First-principles data

[r2SCAN] NdAu2Al2 (space group P4/nmm): density of states at the Fermi level = 0.46 per eV per atom
[r2SCAN+rVV10] monoclinic NiPtSe₄ (space group P2/m, No. 10): ⟨V_Bader⟩(Ni) = 10.8 Å^3, ⟨V_Bader⟩(Pt) = 17.7 Å^3, ⟨V_Bader⟩(Se) = 22.1 Å^3
[r2SCAN] KHgIn3 (space group I4mm): ⟨V_Bader⟩(K) = 21.8 Å^3, ⟨V_Bader⟩(Hg) = 33.7 Å^3, ⟨V_Bader⟩(In) = 30.2 Å^3
[HSE06] CdInBr3 (space group Pnma): calculated band-gap energy = 2.67 eV
[r2SCAN] Sr2CuGa (space group P21/m): real part of the dielectric function at 633 nm = -3.9, absorptive part ε_2 of the complex permittivity for 633 nm light = 11
[r2SCAN+rVV10 shifted to the HSE06 gap] orthorhombic Sr₂InSbTe₅ (space group Cmc2₁, No. 36): calculated excess of the optical onset over the energy gap = 0.54 eV, lowest photon energy with direct absorption coefficient α_dir ≥ 10 μm⁻¹ = 1.99 eV, direct-transition absorption coefficient α(589 nm) = 20 per μm, theoretical maximum power conversion efficiency of a 0.5 μm thick solar cell from direct absorption = 19.5 %
[r2SCAN] PdCuGe (space group C2/m): Pd 4d projected DOS at the Fermi level (states/eV per Pd atom) = 0.17, Cu 3d projected DOS at the Fermi level (states/eV per Cu atom) = 0.071, Ge 4s projected DOS at the Fermi level (states/eV per Ge atom) = 0.065, Ge 4p projected DOS at the Fermi level (states/eV per Ge atom) = 0.27
[r2SCAN] monoclinic SrCuHgF₆ (space group C2, No. 5): hole eff. mass (4° from ab-plane normal) = 32 m_e
[r2SCAN] cubic Ti₃Zn (space group Pm3̄m, No. 221): wavelength of the reflectance dip = 480 nm, dip reflectance = 48 %
[r2SCAN+U] triclinic MgMn₄Si₈O₂₂ (space group P1̄, No. 2): hole effective mass at 9° from the c axis = 50 m_e
[r2SCAN] orthorhombic NiCu₂ (space group Pnma, No. 62): ρλ along the worst axis = 13.0 ×10⁻¹⁶ Ω m²
[r2SCAN] tetragonal YCr₄Al₈ (space group I4/mmm, No. 139): maximum local spin magnetic moment μ_spin within a sphere = 2.89 μ_B, relative energy of the lowest-lying non-altermagnetic spin structure (lowest altermagnet taken as zero) = -208 meV per magnetic atom
[r2SCAN] monoclinic KBiTe₂O₈ (space group C2/c, No. 15): nearest-neighbour Te–O distance = 1.86 Å, nearest-neighbour Bi–O distance = 2.18 Å, nearest-neighbour K–O distance = 2.84 Å
[r2SCAN+SOC] monoclinic Pb₃Se₂Cl₂ (space group C2/m, No. 12): E_g (r2SCAN+SOC) = 1.07 eV
[r2SCAN] tetragonal LiRu₂B₂ (space group P4/mbm, No. 127): mean atoms-in-molecules (AIM) charge on Li = 0.83 e, mean atoms-in-molecules (AIM) charge on Ru = -0.16 e, mean atoms-in-molecules (AIM) charge on B = -0.25 e
[r2SCAN] tetragonal Nb₄SiBi₂ (space group I4/mcm, No. 140): perceptual lightness L* = 77, colour parameter a* = 0.00, b* (CIELAB color) = 3, C*_ab = 3